Calculated properties

According to HSE03, the (100) face of TbNi2Ge2 in I4/mmm (film 4.0 angstroms in thickness) (remark: doubtful: it includes the strain energy of another functional's geometry) has a surface energy of 0.93 J/m2.
According to DFT-r2SCAN, the (110) face of Ir5Rh4Co in P4/mmm (film 7.6 angstroms in thickness) (remark: doubtful) has a surface energy of 2.92 J/m2.
At the DFT-r2SCAN level, the (11-20) surface of Pb3CdS2Se2 in R-3m (8.3 Å film) shows a surface energy of 0.26 J/m2.
According to DFT-PBEsol, the (100) face of MnPt7Si2 in I4/mmm (film 5.9 angstroms in thickness) (remark: not the ground state) has a surface energy of 2.07 J/m2.
According to HSE03, the (11-20) face of SrHgSn in P63mc (film 7.4 angstroms in thickness) (remark: doubtful: it includes the strain energy of another functional's geometry) has a surface energy of 0.65 J/m2.
At the DFT-PBEsol level, the (001) face of SrPdSi in P213 (film 9.7 angstroms in thickness) shows a surface energy of 1.19 J/m2.
According to PET-OMAD-S (machine-learned potential), the (11-20) surface of Ti4InGeN2 in P-6m2 (7.6 Å film) has a surface energy of 2.05 J/m2.
At the r2SCAN+SOC level, the (11-20) face of Ga4AlN2P3 in R3m (film 5.4 angstroms in thickness) (remark: doubtful: it includes the strain energy of another functional's geometry) shows a surface energy of 0.78 J/m2.
According to PET-OMat-S (machine-learned potential), the (110) face of Fe2Pt3Ni in P4/mmm (film 7.6 angstroms in thickness) has a surface energy of 2.14 J/m2.
According to r2SCAN+D3(BJ), the (001) face of alpha-cristobalite GeO2 in P41212 (film 9.0 angstroms in thickness) (remark: doubtful: it includes the strain energy of another functional's geometry) has a surface energy of 1.79 J/m2.
At the LDA+SOC level, the (110) face of W6Mo in C2/m (film 8.7 angstroms in thickness) (remark: doubtful: it includes the strain energy of another functional's geometry) shows a surface energy of 3.88 J/m2.
At the SevenNet-0 (machine-learned potential) level, the (110) face of CaZn in Pm-3m (film 10.2 angstroms in thickness) shows a surface energy of 0.49 J/m2.
At the r2SCAN+SOC level, the (010) face of PdZn5 in Cmmm (film 11.5 angstroms in thickness) (remark: doubtful: it includes the strain energy of another functional's geometry) shows a surface energy of 1.22 J/m2.
According to DFT-r2SCAN, the (110) face of LiPdH in P4/mmm (film 21.4 angstroms in thickness) has a surface energy of 0.96 J/m2.
According to AM05, the (10-10) face of ordered Cs0.5K0.5NaTe in P-3m1 (film 18.5 angstroms in thickness) (remark: doubtful: it includes the strain energy of another functional's geometry) has a surface energy of 0.47 J/m2.
According to DFT (LDA), the (110) face of LaSc2Al3 in P4/mmm (film 7.3 angstroms in thickness) (remark: doubtful: it includes the strain energy of another functional's geometry) has a surface energy of 1.36 J/m2.
At the DFT (LDA) level, the (100) surface of V6Mo in C2/m (17.8 Å film) (remark: doubtful: it includes the strain energy of another functional's geometry) shows a surface energy of 3.17 J/m2.
According to DFT-PBEsol, the (100) face of CoVO4 in Cmcm (film 8.1 angstroms in thickness) (remark: doubtful) has a surface energy of 2.13 J/m2.
At the mBEEF level, the (100) face of V2Sn in I4/mmm (film 8.1 angstroms in thickness) (remark: doubtful: it includes the strain energy of another functional's geometry) shows a surface energy of 2.07 J/m2.
At the DFT-HSE06 level, the (11-20) surface of Ti2In2N in R-3m (6.2 Å film) (remark: doubtful: it includes the strain energy of another functional's geometry) shows a surface energy of 1.27 J/m2.
At the optB88-vdW level, the (100) face of BaAu in Pnma (film 12.4 angstroms in thickness) (remark: doubtful: it includes the strain energy of another functional's geometry) shows a surface energy of 0.67 J/m2.
At the HSE03 level, the (110) face of CrPd8 in I4/mmm (film 11.6 angstroms in thickness) (remark: not the ground state; doubtful: it includes the strain energy of another functional's geometry) shows a surface energy of 1.42 J/m2.
At the MEAM (force field) level, the (110) face of ZrAg4 in I4/m (film 13.9 angstroms in thickness) shows a surface energy of 1.12 J/m2.
According to mBEEF, the (110) surface of Hg2SeTe in Pmn21 (12.0 Å film) (remark: doubtful: it includes the strain energy of another functional's geometry) has a surface energy of 0.16 J/m2.
At the HISS level, the (100) surface of Au3Ag5 in I-4m2 (10.2 Å film) (remark: doubtful: it includes the strain energy of another functional's geometry) shows a surface energy of 0.92 J/m2.
At the PET-MAD-S 1.6+D3(BJ) (machine-learned potential) level, the (100) face of HgTl4S2 in P-1 (film 11.6 angstroms in thickness) shows a surface energy of 0.30 J/m2.
At the PET-MAD-S 1.6 (machine-learned potential) level, the (100) face of ScAl2Si in I-4m2 (film 7.7 angstroms in thickness) shows a surface energy of 1.30 J/m2.
According to DFT-r2SCAN, the (110) surface of Fe8Ga in I4/mmm (17.9 Å film) has a surface energy of 2.66 J/m2.
According to DFT-r2SCAN, the (11-20) face of AuInBi in P63mc (film 9.0 angstroms in thickness) has a surface energy of 0.33 J/m2.
At the SevenNet-l3i5 (machine-learned potential) level, the (100) face of LaPdMnGe2 in I-4m2 (film 4.2 angstroms in thickness) shows a surface energy of 1.04 J/m2.
At the DFT-r2SCAN level, the (11-20) face of Tl2MnSnCl6 in R-3 (film 11.1 angstroms in thickness) (remark: not the ground state; doubtful: it includes the strain energy of another functional's geometry) shows a surface energy of 0.11 J/m2.
According to DFT-r2SCAN, the (100) face of PdIn2 in I4/mcm (film 6.5 angstroms in thickness) has a surface energy of 0.85 J/m2.